Computed values

1. GaInCu₂Te₄ [I4̄2m, no. 121], (101) surface, terminated by Te over Cu, from the bulk band edges: hybrid DFT (HSE06) electron affinity 4.74 eV
2. Al₂Ca₄Si₂O₁₁ [C2, no. 5], (100) surface, terminated by half a layer of O over Ca, from the bulk band edges: DFT (r2SCAN) electron affinity 1.42 eV
3. NbLa₃O₇ [C222₁, no. 20], (110) surface, terminated by O over O and 2 O, from the bulk band edges: hybrid DFT (HSE06) electron affinity 2.62 eV
4. Cu₂AgPS₄ [I4̄2m, no. 121], (112) surface, terminated by 2 S over S, from the bulk band edges: DFT (r2SCAN) electron affinity 3.96 eV
5. CdAs2 [I4122], (110) surface, ending in half a plane of Cd over 2 As, from the bulk band edges: hybrid DFT (HSE06) electron affinity 3.58 eV
6. alphaII-vanadium oxyphosphate, (001) surface, terminated by O over 4 O, from the bulk band edges: hybrid DFT (HSE06) electron affinity 5.62 eV
7. orthorhombic silicon(IV) selenide, (110) surface, terminated by Se over Se and 2 Si, from the bulk band edges: hybrid DFT (HSE06) electron affinity 3.57 eV
8. AgKSe [P4/nmm, no. 129], (110) surface, terminated by half a layer of Ag over KSe, from the bulk band edges: r²SCAN+rVV10 electron affinity 3.15 eV
9. lithium indium double tungstate (LiInW₂O₈) [C2/c, no. 15], (010) surface, terminated by 4 O over In, from the bulk band edges: DFT (r2SCAN) electron affinity 3.98 eV
10. MoTe₂O₇ [P2₁/c, no. 14], (011) surface, terminated by half a layer of O over Te, from the bulk band edges: hybrid DFT (HSE06) electron affinity 4.47 eV
11. Sc7BCl12 [R3], (11-20) surface, ending in Cl over Cl, Cl and Sc, from the bulk band edges: DFT (r2SCAN) electron affinity 3.85 eV
12. cubic perovskite HgCsF₃ [Pm3̄m, no. 221], (100) surface, terminated by half a layer of CsF over HgF₂, from the bulk band edges: hybrid DFT (HSE06) electron affinity 3.83 eV
13. PbCl2-type barium bromochloride [Pnma, no. 62], (101) surface, terminated by Br over Ba, from the bulk band edges: r²SCAN+rVV10 electron affinity 2.46 eV
14. C₁₀H₁₂FeN₆O₂PdS₄ [P1̄, no. 2], (110) surface, terminated by H over half a layer of H, C, H, HO, S and C, from the bulk band edges: r²SCAN+rVV10 electron affinity 4.11 eV
15. KDy(C2O4)(SO4)·H2O [P21/c], (001) surface, ending in O over 2 H (out of DyH2), O, S, 2 O, O, Dy (out of DyH2) and O, from the bulk band edges: hybrid DFT (HSE06) (remark: 4f levels left out) electron affinity 3.82 eV
16. IrSrTeO₆ [P312, no. 149], (101̄1) surface, terminated by O over O and Te, from the bulk band edges: hybrid DFT (HSE06) electron affinity 4.75 eV
17. dolomite-type SrSnB₂O₆, (101̄4) surface, terminated by O over O and B, from the bulk band edges: DFT (r2SCAN) electron affinity 2.40 eV